crystal & case & method & remark & r(Ir···C) of the scissile bond in the transition structure [Å] & ν_imag of the transition state (magnitude, slab frozen) [cm^-1] & net charge on the adsorbate at the saddle point (Bader partitioning) [e] & change in forward activation energy on including zero-point energy [eV] \\
\hline
the reaction Ir(MeCp)(chd)* → Ir(chd)* + (MeCp)* on Ir(111) precovered with 3.7 NH per nm² & 1.61 nm² cell, chd: 1,3-cyclohexadiene & rev-vdW-DF2 & the search may have missed a lower arrangement of the layer; DFT didn't follow the whole path & 2.16 & 209 & 0.18 & -0.11 \\